DFT results

Calculations on a normal In-O bond near the amorphous SiO2/amorphous InGaZnO4 interface (model 2) (0.4 Å into the amorphous SiO2 from interface 1, total charge 0, reaction: In-O + H2O → In-OH + H-O) with HISS (remark: one path at one site in one model; the bonds that change differ from those named; an end point may not be fully relaxed; may include a change elsewhere in the stack; the start differs between HSE06 and r2SCAN; not checked against measurements) yield an initial-state energy relative to the isolated neutral site and gas-phase H2O of -0.24 eV.